Computed values

According to DFT-r2SCAN, the La2Pd5Cu5(110) surface (space group Pmmm, no. 47) has a γ_surf of 1.5 J m⁻².

According to r2SCAN+rVV10, B2 YIn (space group Pm-3m) has an elongation of the equilibrium morphology of 1, a Wulff shape flatness of 1, a Wulff-averaged surface energy of 1.142 J m⁻², a formation energy of a 5 nm nanoparticle of -0.385 eV atom⁻¹ and a sphericity of the equilibrium crystal shape of 0.96.

According to r2SCAN+rVV10, Sc2BiO (space group P6_3/mmc, no. 194) has a modulus of rigidity of 22 GPa and a modulus of elasticity in tension of 61 GPa.

According to r2SCAN+rVV10, the TiMo2C2(10-1) surface (space group C2/c, no. 15) has a γ_surf of 2.4 J m⁻².